[r²SCAN+D3(BJ)-ATM] RuNbO₄ (P4̄2₁m), (001)-oriented surface, 11.5-Å-thick slab: specific surface energy = 2.15 J/m^2
[r²SCAN] La₃Au₂As₄ (C2/m), (010)-oriented surface, 8.4-Å-thick slab: specific surface energy = 0.89 J/m^2
[N12] MgHf₂Ni₄Al (P3̄m1), (101̄0)-oriented surface, 3.6-Å-thick slab (remark: doubtful: it includes the strain energy of another functional's geometry): specific surface energy = 2.53 J/m^2
[PET-OMAD-S (machine-learned potential)] Ru5GeSi4 (P4/mmm), (110) surface, 6.2 Å film: specific surface energy = 1.71 J/m^2
[SevenNet-0 (machine-learned potential)] NiCuSn₆ (R3̄), (112̄0)-oriented surface, 9.3-Å-thick slab: specific surface energy = 0.51 J/m^2
[r²SCAN] La₆PAs₅ (C2/m), (010)-oriented surface, 12.9-Å-thick slab: specific surface energy = 1.19 J/m^2
[MACE-MPA-0 (machine-learned potential)] SrSc₂In₃ (P4/mmm), (101)-oriented surface, 6.9-Å-thick slab: specific surface energy = 0.91 J/m^2
[GGA-PBEsol] Rb₂AgNbSe₄ (Fddd), (100)-oriented surface, 4.5-Å-thick slab: specific surface energy = 0.92 J/m^2
[DFT-LDA] baddeleyite-type TaNO, (110)-oriented surface, 3.5-Å-thick slab (remark: doubtful: it includes the strain energy of another functional's geometry): specific surface energy = 1.77 J/m^2
[GGA-PBEsol] WCo₂Ni (I4̄m2), (100)-oriented surface, 5.3-Å-thick slab: specific surface energy = 3.41 J/m^2
[r²SCAN] Ga₄NP₂As (P3m1), (112̄0)-oriented surface, 9.3-Å-thick slab (remark: doubtful: the reference from which the result counts may be unsound): specific surface energy = 0.31 J/m^2
[GGA-PBEsol] FeCo4 (P-3m1), (10-10) surface, 8.5 Å film: specific surface energy = 2.63 J/m^2
[PET-OMAD-S (machine-learned potential)] WMo₉ (P4/mmm), (101)-oriented surface, 9.2-Å-thick slab: specific surface energy = 3.51 J/m^2
[GGA-PBEsol] Y₄ZnGa₃ (Imm2), (100)-oriented surface, 7.9-Å-thick slab: specific surface energy = 1.28 J/m^2
[HSE03] CaCu₄Zn₄ (I4/m), (101)-oriented surface, 11.4-Å-thick slab (remark: doubtful: it includes the strain energy of another functional's geometry): specific surface energy = 1.07 J/m^2
[GGA-PBEsol] TaWN (P4/nmm), (100) surface, 7.7 Å film: specific surface energy = 3.69 J/m^2